Calculated properties

Compound  Space group  System  Method  Result
Hf5Si3  P63/mcm  Zr substituting for Hf (15-fold site), 10% Zr  PBEsol  DOS within ~0.4 eV of EF 0.483 states/eV per atom
Mg3RhPt2In3  P-62m  -  PBEsol  DOS within ~0.2 eV of EF 0.495 states/eV per atom
YGaAl6N8  P-42m  Sc incorporated on the Y sublattice (Sc_Y), 1 in 4  GW (G0W0@PBE)  theoretical maximum gap around the Fermi energy 3.610 eV; theoretical occupied-unoccupied gap 3.610 eV
VCrRuGa  F-43m  -  PET-OMat-S (machine-learned potential)  VRH shear modulus G 83.23 GPa; Young's modulus E in the Hill approximation 215.1 GPa; elastic stiffness constant C11 246.7 GPa; elastic stiffness constant C12 135.2 GPa; elastic stiffness constant C44 108.9 GPa; Voigt-Reuss-Hill Poisson ratio ν_VRH 0.292